Calculated properties

At the RPBE//r2SCAN+rVV10 level, the reaction OH(surface) + HF(g) → F(surface) + H2O(g) on hydroxylated bixbyite In₂O₃(111), with 3.4 bridging OH per nm², after replacing 1.1 OH per nm² by F (lateral cell area of 1.78 nm²) (remark: not checked against measurements) shows a mean energy change of the reaction on going from zero to this coverage of -0.48 eV and a mean ΔE_rxn from 0.6 nm⁻² up to this coverage of -0.47 eV.

At the r2SCAN+rVV10//rev-vdW-DF2 level, SiBr₃Cl* dissociation to SiBr₃* and Cl* on C54-phase TiSi₂(131) with mixed Si/Ti termination (indexed with a < b < c) (remark: the same calculation in rev-vdW-DF2 missed its lab check; it probably has a faster way to split; only an estimate, as no saddle converged; a reactant or product has no intact minimum) shows an ETS relative to the gas-phase reactant of -0.85 eV.

According to B3LYP-D4/C-PCM with no outer waters, [VO(NH₃)(H₂O)₄]²⁺(aq) (octahedral structure, 2S + 1 = 2) has a highest ν_harm of 3826 cm^-1.

According to ωB97M-V/SMD//B3LYP-D4 with no outer waters, the aqueous conversion of [Sn(C2H4O7P2)(H2O)2]²⁻ (distorted seesaw, singlet, ligand bound by 2 phosphoryl O, protonated at alcohol O) to [Sn(C2H5O7P2)(OH)]²⁻ (trigonal pyramidal, singlet, ligand bound by 2 phosphoryl O, protonated at alcohol O and phosphoryl O) (balanced by liquid water; ligand, in any protonation state: 1-hydroxyethane-1,1-diphosphonate) (remark: not checked against measurements) has a standard free energy change ΔG° at 25 °C of -5.8 kJ/mol.

According to r²SCAN, the fcc Ir(111)/CsCl-type RhAl(110) interface (listed bottom to top, 15:8 surface-cell match, strain ≤ 1.6%, close-packed rows parallel) (remark: an idealized interface) has a Bader charge per area on the lower Ir (positive = electron loss) of -5.8 e/nm² and a net Bader charge per unit area of the upper RhAl of 5.8 e/nm².

At the r2SCAN-D4//ωB97X-D3(BJ) level, the gas-phase DI channel e⁻ + GeCl(OH) → 2e⁻ + Ge(OH)⁺ + Cl (remark: not checked against measurements) shows a thermodynamic energy threshold E_thr at 0 K of 11.30 eV.

According to GGA-PBEsol, Si on Hf's site paired with one Hf vacancy in HfSi₂ (Cmcm) (remark: the same calculation in r2SCAN missed its lab check on diffusion in compounds; a lower path may exist) has a migration energy along a of 3.58 eV, a total activation enthalpy of diffusion along [100], ΔHf + ΔHm, at stoichiometry and 300 °C of 6.08 eV, an activation energy for migration along [001] of 3.75 eV, an activation energy for diffusion along c (formation + migration), stoichiometric crystal at 300 °C of 6.25 eV and a migration barrier along the c axis relative to the lowest metastable state on the path of 3.46 eV.

According to rev-vdW-DF2//r2SCAN+rVV10, the etch step *RhCl2 + *Cl → RhCl3(g) (the Rh is an adatom, and takes Cl from the terrace) on Rh(111) with 6.0×10¹⁴ Cl/cm² on its terrace (lateral cell area of 0.99 nm²) (remark: not checked against measurements; another form of the site takes a further ligand with no barrier; its electronic state is in doubt; r2SCAN+rVV10's magnetism here may be an artefact; the open-shell product is less sure) has a highest overall barrier between any state and a later state, with the desorption step counted of 3.61 eV.

According to HSE06 on r2SCAN geometries, an O atom (bonded to 1 In, 2 Ga and 1 Zn at 1.90 to 2.36 Å) in InGaZnO₄ (amorphous, quench rate = 3 K/ps) (sample 5, generated by quenching, no defect introduced) (remark: such values missed their lab check; a learned potential made the glass) has a ¹⁷O quadrupole coupling constant (C_Q) of 4.93 MHz.

At the GGA-PBEsol level, the band of the Si-O stretch of OH bonded to Si (mixed with the motion of the slab's own bonds; 4 modes per cell) on α-cristobalite SiO₂(101) surface with 2.4 trimethylsiloxy and 2.4 OH groups per nm² (lateral cell size 1.6 nm²) (remark: one of several forms of this termination) shows an average length of the stretching bonds of 1.630 Å.

According to PBE0-D3(BJ)/SMD//B3LYP-D4 with 12 explicit outer waters, the formation of [Ru(C₃H₄N₂)(H₂O)₅]³⁺ from [Ru(H₂O)₆]³⁺ and C₃H₄N₂ in water with loss of H₂O (ligand, in any protonation state: imidazole) (remark: the same calculation in ωB97M-V/SMD missed its lab check; the method's mean absolute error on like measurements is 2.2 log units) has a lg K for complex formation at 25 °C of 7.8.

At the LC-ωPBE-D3(BJ)/SMD//B3LYP-D4 level, the aqueous cleavage of the Si-H bond of SiH(SiH3)2-H (a cluster model of silicon) by water (4 further explicit waters, in pure water, an alternative to the lowest path found, direct path with no adduct) (remark: this method missed its lab check) shows a ΔG‡(25 °C, largest rise from reactants or any earlier minimum) of 127.2 kJ/mol.

According to transition-state theory on optB88-vdW//r2SCAN+rVV10, the reaction O-H* + RuO4 → O-RuO3(OH)* on NH₂/OH/NH-terminated amorphous Si₂N₂O (1.7, 3.4 and 3.4 groups/nm², respectively) (cell footprint 1.18 nm², gas pressure set to 10 Pa) (remark: r2SCAN+rVV10 missed its lab check on sticking probabilities; its edge-sharing tetrahedra may be unusually reactive; one patch of a glass that a learned potential made; the slab has a lower form) has a log10 kr (reverse reaction, kr in s⁻¹) at 250 °C of 11.0.

At the r²SCAN level, an O vacancy with added F near the interface of amorphous Al2O3 on amorphous InGaZn4O7 (6.4 Å into the amorphous InGaZn4O7 from interface 1) (remark: one site in one model; a lower structure may be missing; not checked against measurements) shows a ΔE_pass relative to F₂ molecules, EF at mid-gap of a-InGaZn₄O₇ (negative = exothermic) of -4.06 eV and a reaction energy of passivation by HF with release of 1/2 H₂, Fermi level at midgap of amorphous InGaZn₄O₇ (negative = exothermic) of -1.24 eV.

According to r2SCAN with HSE06 band edges, P on Y's site in YAl3N4 (Cm) (an ordered alloy) (remark: a further charge may be stable) has a max. stable charge state q of 2 e and a lower end of the stable charge-state range of 0.00 e.

At the PBE0-D3(BJ) level, gaseous TiCl4(AsH3) shows a μ of 3.54 D, a HOMO eigenvalue of -8.19 eV, a calculated H-L gap of 4.68 eV, a zero point energy of 78.3 kJ/mol, a S°_298 of 441 J/(mol K) and a harmonic frequency of the strongest IR band of 476 cm^-1.

At the RPBE//r2SCAN+rVV10 level, the reaction SiHCl(g) → SiHCl* (addition to dangling bonds; the Si atom bridges the two sites) at the two atoms of the upper terrace's last dimer (bare Si and bare Si) on otherwise H-covered Si(001)-2×1 with rebonded SB steps (4.73 nm² cell) (remark: not checked against measurements) shows an E(product) − E(separated reactants) of -2.65 eV.

At the harmonic transition-state theory on r2SCAN+rVV10//rev-vdW-DF2 level, the elementary step Al(CH₃CH(CH₂)CH₃)2* + TiF₄* → Al(CH₃CH(CH₂)CH₃)2F* + TiF₃* over Al₃Ti(110) with Al termination (remark: the same calculation in rev-vdW-DF2 missed its lab check on barriers; the barrier may be too low, as DFT didn't follow the whole path) shows a log10 k_fwd (s⁻¹ per site, unit coverages) at 200 °C of 0.5, a log10 k_fwd (s⁻¹ per site, unit coverages) at 300 °C of 2.7 and a log10 k_fwd (s⁻¹ per site, unit coverages) at 400 °C of 4.3.

According to r2SCAN+rVV10, polar orthorhombic (Pca21) HfO2 with Mg on 3.12% of the cation sites and compensating vacancies on 1.56% of the O sites (stress-free, one quasi-random Hf31MgO63 cell, uniform polarization reversal with the polar and spacer layers swapping roles) (remark: another path to the same state is lower) has a volume per cation site at the transition state of 35.16 Å3 and a calculated electronic band gap (at the transition state) of 4.3 eV.

At the HISS level, an O vacancy near the interface of SiO2 on Si(001) (model 2) (5.0 Å into the amorphous SiO2 from interface 1, total charge 0, reaction: Si-Si + H2O → Si-OH + H-Si) (remark: one path at one site in one model; may include a change elsewhere in the stack; not checked against measurements) shows an energy change from the isolated neutral site and gaseous H₂O to the initial state of -0.24 eV, a saddle-point energy relative to the neutral site and H₂O at infinite separation of 1.15 eV and a relative energy of the final state (zero: separated neutral site and H₂O gas molecule) of -2.23 eV.

According to ωB97M-V//ωB97X-D3(BJ), the gas-phase dissociation InCl(NMe3) → InCl + NMe3 (remark: not checked against measurements) has a BDE at 0 K of 0.59 eV.

According to r2SCAN-D4//ωB97X-D3(BJ), the gas-phase DI channel e⁻ + FCO → 2e⁻ + CF⁺ + O (remark: not checked against measurements) has a thermodynamic energy threshold E_thr at 0 K of 16.56 eV.

At the PBEsol (partly with r2SCAN force constants) + T-matrix and Boltzmann transport level, the point defect Hf(Al) in alpha-Al₂O₃ (defects of charge +1, no scattering by free electrons or holes, mean over crystal directions) (remark: the same calculation in r2SCAN missed its lab check on dopants that give free carriers; the defect's scattering is probably a little low; may not be converged in the phonon mesh) shows a critical defect density nc for a 10% loss of lattice thermal conductivity (LTC) at room temperature of 1.4e+19 cm⁻³ and a critical defect density nc for a 50% loss of lattice thermal conductivity (LTC) at room temperature of 2.8e+20 cm⁻³.

According to GGA-PBEsol, Zn segregated at the Σ9 (114)[11̄0] symmetric tilt grain boundary in bcc Mo (solute coverage of one atom per 0.84 nm²) (remark: the same calculation in r2SCAN missed its lab check) has an E_seg at the most favorable segregation site, relative to a substitutional site in bulk Mo (negative if bound) of -0.66 eV.

At the harmonic transition-state theory on RPBE//rev-vdW-DF2 level, C2* → 2 C* on the Si-terminated CoSi₂(111) surface (remark: the surface itself rearranges; the saddle has no imaginary mode on a rigid slab; the barrier may be too low, as DFT didn't follow the whole path) shows a log₁₀(k_−1/s⁻¹), reverse step, per site with θ = 1 for each reacting adsorbate, T = 300 °C of 9.1.

According to ωB97X-D3(BJ), gaseous Rh(OAc)2⁻ (singlet, anion of: bis(acetato)rhodium) has an E_ZPE of 2.794 eV.

At the HSE06-D3(BJ)//r2SCAN+rVV10 level, the reaction O-H* + Ru(dmbd)(CO)3 → O-Ru(CO)3(dmbd·H)* (Ru(dmbd)(CO)3 = tricarbonyl(2,3-dimethylbutadiene)ruthenium) on model native oxide of W: a-WO₃, 4.1 OH nm⁻² (lateral cell area: 1.46 nm²) (remark: not checked against measurements; one patch of a glass that a learned potential made) shows a final-state energy with products adsorbed, relative to reactants at infinite separation of -0.85 eV.

At the HSE level, the (N(Se)–Ta(W)) defect complex in 2H-WSe₂ (2H polytype, at the measured lattice, charge -1, Cs symmetry, local vibrational mode: the highest of 4) shows a harmonic vibrational wavenumber of 603 cm^-1.

According to rev-vdW-DF2, Al(C2H5)3 adsorbed on Al-terminated RuAl(100) precovered with 2.5 acac per nm² (1.61 nm² cell, acac: acetylacetonate) has a net adsorbate charge (Bader partitioning of the electron density) of -0.35 e, an adsorption-induced work function change of -0.05 eV and a maximum harmonic vibrational wavenumber of the adsorbate of 3024 cm^-1.

According to CCSD(T)//ωB97X-D3(BJ), H atom elimination from HSO₂ upon gas-phase electron capture to leave the SO₂⁻ anion (remark: not checked against measurements) has a thermodynamic energy threshold E_thr at 0 K of -0.42 eV.

According to r2SCAN+rVV10, SiH₄ on an otherwise clean Cu(110) surface (undissociated, 0.93 molecules/nm²) (remark: at best metastable, as a reacted form is lower in r2SCAN+rVV10) has a d_min(Si_ads-Cu_surf) of 2.33 Å, a d_min(H_ads-Cu_surf) of 1.59 Å and a maximum change in Si–H bond length upon adsorption of 0.217 Å.

At the HSE level, the point defect Al(Hf) in ordered Hf₀.₅Zr₀.₅O₂ (P1̄) (ordered alloy, chemical potentials referenced to the elemental phases) (remark: a hybrid suits this metal reservoir poorly; not checked against measurements) shows a ΔHf (EF = E_VBM + Eg/2) of 3.78 eV, a favoured charge state with the Fermi energy at the middle of the band gap of -1 e, an E_form at the VBM (q = +1) of 3.99 eV and an E_form at the VBM (q = -1) of 6.50 eV.